DFT results

one Cr atom on free-standing monolayer 1H-MoSe2 with two neighbouring empty Se columns, where it lands by r2SCAN+rVV10 -> Bader partial charge of chromium 0.78 e, Hirshfeld atomic spin moment, Cr 3.78 Bohr magnetons, total magnetization 4 Bohr magnetons, distance of closest approach between Cr and Se atoms 2.54 Å, distance of closest approach between Cr and Mo atoms 2.59 Å
one Cr atom on free-standing graphene with a divacancy rebuilt as three pentagons and three heptagons, where it lands by r2SCAN+rVV10 -> Bader partial charge of chromium 0.98 e, Hirshfeld atomic spin moment, Cr 4.22 Bohr magnetons, total magnetization 4 Bohr magnetons, distance of closest approach between Cr and C atoms 2.26 Å
isolated Cr atom on suspended single-layer h-BN containing a hexavacancy whose 6 edge atoms are each passivated by one H, as adsorbed by r2SCAN+rVV10 -> Bader partial charge of chromium 0.18 e, Hirshfeld atomic spin moment, Cr 5.54 Bohr magnetons, total magnetization 6 Bohr magnetons, distance of closest approach between Cr and B atoms 2.58 Å
Cr adatom on freestanding 1H-MoS2 (monolayer) with a triple S-column vacancy around one ring, as adsorbed by r2SCAN+rVV10 -> Bader partial charge of chromium 0.61 e, Hirshfeld atomic spin moment, Cr 3.69 Bohr magnetons, total magnetization 2 Bohr magnetons, distance of closest approach between Cr and Mo atoms 2.63 Å